DFT results

formula, symmetry, functional, absorption of a small sphere in water (400 to 700 nm) [μm²/μm³], absorption of a small sphere in water (700 to 1350 nm) [μm²/μm³]
trigonal Sc₂Ir₃Zn, #164, r²SCAN, 18, 5.4
tetragonal BaCaZn, #129, r2SCAN+rVV10, 41, 6.0